Calculated properties

We ran LAK with a full core hole on r2SCAN geometries on an O atom (neighbours Ga at 1.91 Å (which has 5 O), Zn at 2.03 Å (5 O), Zn at 2.06 Å (4 O), In at 2.11 Å (6 O)) in a-InGaZnO (In:Ga:Zn = 1:4:1) (non-defective cell, melt-quench realization 7, spectrum broadened by 1 eV, photon energies calibrated using the experimental ZnO peak) (remark: such values missed their lab check; a learned potential made the glass) and found that its leading-edge position of the O K-edge XAS at σ_abs = 0.25 Mb is 532.32 eV, its O K-edge XAS centroid (528–548 eV) is 538.68 eV and its photon energy hν of the single maximum in the O K-edge photoabsorption cross-section is 537.0 eV.